compound & symmetry & system & functional & remark & phonon heat conductivity at a temperature of 200 K [W/m·K] & phonon heat conductivity at a temperature of 400 K [W/m·K] & phonon heat conductivity at a temperature of 600 K [W/m·K] \\
\hline
4H-carborundum & P6_3mc & Hf_{C}, 4H polytype, hexagonal C site, charge state +2, Hf relaxed off-center, resembling a vacancy-interstitial pair, free-carrier scattering neglected, defect concentration 1×10²⁰ cm⁻³, directionally averaged & PBEsol (partly with r2SCAN force constants) + T-matrix and Boltzmann transport & the same calculation in r2SCAN missed its lab check on dopants that give free carriers; the defect's scattering is probably a little low; from a small supercell, whose images affect the defect strongly & 125 & 71.4 & 54.5 \\